Computed values

When rhombohedral ZnIn2HfO6 in R3 is calculated with PBEsol, the lowest Γ-point phonon frequency excluding acoustic modes (imaginary reported as negative) is 105.8 cm⁻¹, the average ε∞ is 4.875, the n∞ (orientational average) is 2.208 and the signed birefringence (nε − nω) is -0.085.
When Zr2Cu2GaAl in P-6m2 is calculated with PBEsol, the lowest Γ-point phonon frequency excluding acoustic modes (imaginary reported as negative) is -110.2 cm⁻¹.
When monoclinic GaSeBr in P21/m (in the unit cell of GaSeCl) is calculated with r²SCAN+D3(BJ), the lowest Γ-point phonon frequency excluding acoustic modes (imaginary reported as negative) is 44.09 cm⁻¹.
We ran HISS+SOC on tetragonal Mg2CdHgTe4 in I-4 and found that its lowest Γ-point phonon frequency excluding acoustic modes (imaginary reported as negative) is 38.47 cm⁻¹.
When orthorhombic Nb5Fe in Cmmm is calculated with HISS, the lowest Γ-point phonon frequency excluding acoustic modes (imaginary reported as negative) is 157.5 cm⁻¹.
When L12 TiPd3 in Pm-3m (ε_biax = -1.5% in the (111) plane) is calculated with PBEsol, the lowest Γ-point phonon frequency excluding acoustic modes (imaginary reported as negative) is 143.1 cm⁻¹.
When cubic NbOsBi in F-43m (in the unit cell of NbOsSb) is calculated with PET-OMat-S (machine-learned potential), the lowest Γ-point phonon frequency excluding acoustic modes (imaginary reported as negative) is 172.4 cm⁻¹.
When trigonal Ta5WCN5 in P3m1 is calculated with PBEsol, the lowest Γ-point phonon frequency excluding acoustic modes (imaginary reported as negative) is 70.24 cm⁻¹, the phonon resistivity ρph perpendicular to c at T = 300 K is 27.93 micro-ohm cm, the phonon-limited resistivity along the c axis at 300 K is 2646 micro-ohm cm, the electron-phonon coupling parameter is 0.208 and the 300 K electron mean free path is 6.548 nm.